compound  space group  system  theory  enthalpy of formation [eV per atom]
RbReH<sub>2</sub>Cl<sub>8</sub>  P-1  -  r2SCAN+rVV10  -1.04
Sc0.5Zr0.5Au3  Pmmn  random alloy  r²SCAN  -0.62
LaV0.5Rh0.5O3  P21/c  random alloy  r2SCAN+U  -2.87
Ni<sub>0.375</sub>Zn<sub>0.625</sub>TiO<sub>3</sub>  R-3  random alloy  r2SCAN+U  -2.60
Hf<sub>2.5</sub>Y<sub>2.5</sub>Ge<sub>4</sub>  Pnma  random alloy  r²SCAN  -0.80
AgC<sub>5</sub>O<sub>3</sub>NH<sub>4</sub>S  C2  -  r2SCAN+rVV10  -0.33
MgGe<sub>2</sub>O<sub>5</sub>  P-1  -  r²SCAN  -2.12
Nb<sub>3</sub>MoO<sub>8</sub>  Cm  -  r²SCAN  -2.53
LaSbO4  P21/c  -  r²SCAN  -2.58
AsS<sub>2</sub>  P2<sub>1</sub>  -  r2SCAN+rVV10  -0.12
In<sub>2</sub>ZrNb<sub>2</sub>S<sub>6</sub>  R32  -  r2SCAN+rVV10  -1.18
Td-TaIrTe<sub>4</sub>  -  -  r2SCAN+rVV10  -0.42